Simulation summary

According to r2SCAN with the gap of G₀W₀@r2SCAN, with independent particles, monoclinic MgZnAl2Sb2Te2 (P21, no. 4) (gap: G0W0, wavelength: 633, height: 127) has a highest principal refractive index n_max (633 nm) of 3.00.
At the r2SCAN with the gap of HSE06, with independent particles level, MgZn4Be3Te8 (P1) shows a highest principal refractive index n_max (633 nm) of 2.79.
According to r2SCAN with the gap of HSE06, with independent particles, wolframite-type zinc molybdate has a highest principal refractive index n_max (633 nm) of 2.54.
At the r2SCAN with the gap of HSE06, with independent particles level, orthorhombic CdTiO3 (cadmium titanate) (Pnma, no. 62) shows a highest principal refractive index n_max (633 nm) of 2.46.
At the r2SCAN with the gap of HSE06, with independent particles level, monoclinic BiAuO2 (P21/m, no. 11) shows a highest principal refractive index n_max (633 nm) of 2.87.
At the r2SCAN with the gap of HSE06, with independent particles level, orthorhombic perovskite BTO shows a highest principal refractive index n_max (633 nm) of 2.30.
According to r2SCAN with the gap of HSE06, with independent particles, TlBiO2 (C2/c) has a highest principal refractive index n_max (633 nm) of 2.46.
According to r2SCAN with the gap of HSE06, with independent particles, rhombohedral TiGeO3 (R-3, no. 148) has a highest principal refractive index n_max (633 nm) of 2.45.